Computed values

DFT (r2SCAN) predicts that an O vacancy adjacent to the Si(001)/SiO2 interface in model 2 (1.4 Å into the Si from interface 1, total charge 0, reaction: Si-Si + NH3 → Si-NH2 + H-Si) (remark: one path at one site in one model; the bonds that change differ from those named; may include a change elsewhere in the stack; not checked against measurements) has an initial-state energy, EIS, with the lone neutral site and NH3 in the gas phase as the energy zero of -0.11 eV, an energy of the transition state with respect to the neutral site plus free NH3 of 1.07 eV and a ΔEFS vs. neutral site + NH3(g) of 0.25 eV.
RPBE gives a regular Zn-O bond near the interface of amorphous SiO2 on amorphous InGaZnO4 (0.6 Å into the amorphous SiO2 from interface 1, total charge 0, reaction: among the atoms of Zn-O + NH3, a step that breaks In-O, In-O, Zn-O, Zn-O, Zn-O, Si-N and N-H and forms In-O, Zn-N, Zn-O, Zn-N and O-H) (remark: one path at one site in one model; may include a change elsewhere in the stack; not checked against measurements) an initial-state energy, EIS, with the lone neutral site and NH3 in the gas phase as the energy zero of -0.08 eV and a ΔEFS vs. neutral site + NH3(g) of 2.64 eV.
HISS predicts that regular In–O bond near the interface between amorphous InGaZnO4 and amorphous Al2O3 on top of it (2.0 Å into the amorphous InGaZnO4 from interface 1, total charge 0, reaction: In-O + NH3 → In-NH2 + H-O) (remark: one path at one site in one model; the bonds that change differ from those named; an end point may not be fully relaxed; not checked against measurements) has an initial-state energy, EIS, with the lone neutral site and NH3 in the gas phase as the energy zero of 0.20 eV.
r2SCAN+rVV10 gives regular Hf–O bond near the interface between amorphous SiO2 and amorphous HfO2 on top of it (2.1 Å into the amorphous HfO2 from interface 1, total charge 0, reaction: among the atoms of Hf-O + NH3, a step that breaks Hf-O, Hf-O, Hf-O, Hf-O, Hf-O, Hf-O, Hf-O and N-H and forms Hf-O, Hf-N, Hf-O and O-H) (remark: one path at one site in one model; an end point may not be fully relaxed; not checked against measurements) an initial-state energy, EIS, with the lone neutral site and NH3 in the gas phase as the energy zero of -0.70 eV and a ΔEFS vs. neutral site + NH3(g) of 1.82 eV.